DFT results

1. CuSiO3 (space group Pmma), P substituting for Cu, 1 in 6: HSE06+D3(BJ) (remark: not the ground state) computed E_gap (HOMO-LUMO) 1.661 eV, net spin magnetic moment per cell 4 μB, highest spin moment of any atom 0.782 μB
2. hexagonal In7Sn3 (space group P63mc, No. 186), substitutional Pb impurity at the In site (Pb(In)) (6-fold site), 1 in 28: DFT (PBEsol) unit-cell edge length a 10.28 Å, c lattice constant 5.900 Å, average nearest-neighbor distance at the 6-coordinate dopant site 3.248 Å, ΔV_atom/V_atom 0.972 %
3. Ti2MoMn3 (space group P4/mmm): DFT (r2SCAN) volume per atom 13.1 Å3/atom
4. monoclinic Au2Br4KRb5 (space group C2/m, No. 12): hybrid DFT (HSE06) Hill shear modulus 6.12 GPa, VRH Young's modulus 15.57 GPa, ΔE_mix vs. Immm Rb3AuBr2 and Immm K3AuBr2 1.786 meV atom⁻¹, Poisson's ratio from the Hill-averaged bulk and shear moduli 0.273, longitudinal sound velocity v_l (polycrystalline) 2.258 km/s, isotropic aggregate V_S 1.262 km/s
5. monoclinic CGe10Si (space group Cm, No. 8), neutral Ge self-interstitial (Ge(i)), 36-atom cell: hybrid DFT (HSE06) (remark: doubtful: the average over energy may be far from the value at the Fermi level itself, and can even change the other way) electronic DOS in a window of about ±0.4 eV centered on the Fermi energy 0.024 states/eV per atom
6. hexagonal CaGe3Rh6Sb (space group P-6m2, No. 187), neutral missing Rh atom (v(Rh)) (11-fold site), 33-atom cell: DFT (r2SCAN) average nearest-neighbor outward relaxation at the defect site -0.026 Å, largest displacement magnitude among host-lattice atoms 0.265 Å
7. LaIrAl2 (space group Cmcm): DFT (r2SCAN) volume per atom 20.9 Å3/atom
8. WNiSi (space group Pnma), (001) surface, 13.9 Å film: hybrid DFT (HSE06) work function φ 4.50 eV
9. In3Ga2AlP6 (space group Pm), neutral In vacancy (site 3 of 3), 24-atom cell, from the pure elements: PET-OMat-S (machine-learned potential) E_form 4.01 eV
10. tetragonal Ca2Ga4Ir3Zn (space group P-4m2, No. 115), neutral antisite Ir on the Ca sublattice (Ir(Ca)), 30-atom cell, from the pure elements: DFT (PBEsol) E_form 3.60 eV
11. tetragonal Al2FeMnPt2Ti2 (space group P-4m2, No. 115), neutral antisite Ti on the Fe sublattice (Ti(Fe)), 32-atom cell, from the pure elements: DFT (LDA) (remark: doubtful: it includes the strain energy of another functional's geometry) E_form 0.78 eV
12. tetragonal AgGa2In (space group P4/mmm, No. 123): DFT (r2SCAN) electronic DOS in a window of about ±0.4 eV centered on the Fermi energy 0.349 states/eV per atom
13. orthorhombic Al2Ba3Sn2 (space group Immm, No. 71): BEEF-vdW electronic DOS in a window of about ±0.2 eV centered on the Fermi energy 0.369 states/eV per atom
14. VMo3B4 (space group Pm): DFT (LDA) electronic DOS in a window of about ±0.4 eV centered on the Fermi energy 0.520 states/eV per atom
15. orthorhombic NbSbZr (space group Pnma, No. 62), neutral missing Nb atom (v(Nb)), 24-atom cell: r2SCAN+D3(BJ)-ATM+SOC electronic DOS in a window of about ±0.4 eV centered on the Fermi energy 0.470 states/eV per atom
16. tetragonal Al4NiZn (space group I41/amd, No. 141), (110)-oriented surface, 6.1 Å film: hybrid DFT (HSE06) computed E_gap 0.00 eV